Computed values

DFT (r2SCAN) predicts that the (22-1) surface plane of Ca1 Ge1 N1 (space group C2/m) has a surface energy of 0.52 J/m^2.

DFT (r2SCAN) predicts that the (012) surface plane of O2 Sr1 Zn1 (space group Pnma) has a surface energy of 1.10 J/m^2.

DFT (r2SCAN) predicts that the (21-31) surface of LuMgAg (space group P-62m) has a surface energy of 1.15 J/m^2.

DFT (r2SCAN) gives the (331) surface of C15 MgZn2 (space group Fd-3m) a surface energy of 1.07 J/m^2.

DFT (r2SCAN) gives the (01-12) surface plane of F7 Lu2 Na1 (space group R-3m) a surface energy of 0.41 J/m^2.

DFT (r2SCAN) predicts that the (01-12) surface plane of Cr3 In1 Mn2 Se8 (space group R-3m) (remark: may be polar) has a surface energy of 0.62 J/m^2.

DFT (r2SCAN) gives the (10-2) surface plane of Ag2 Pb1 S3 (space group P21/c) a surface energy of 0.05 J/m^2.

DFT (r2SCAN) predicts that the (110) surface plane of ordered Cd0.75Zn0.25Se (space group P-43m) has a surface energy of 0.37 J/m^2.

r²SCAN+rVV10 gives the (0001) surface plane of In2 Se5 Y2 (space group P-3m1) (remark: perhaps lowered by a distortion) a surface energy of 0.17 J/m^2.

DFT (r2SCAN) predicts that the (11-21) surface plane of Bi2 Hf6 Ni1 (space group P-62m) (non-spin-polarized) has a surface energy of 1.58 J/m^2.

r²SCAN+rVV10 gives the (01-18) surface of HgZnTeSe (space group R3m) a surface energy of 0.39 J/m^2.

DFT (r2SCAN) gives the (211) surface plane of Ni1 Sc1 (space group Pm-3m) (non-spin-polarized) a surface energy of 1.61 J/m^2.